First-principles data

* Cs2Be2Br3Cl3 (space group P1): optPBE-vdW (remark: doubtful) mh* (harmonic average over directions) 3.502 m₀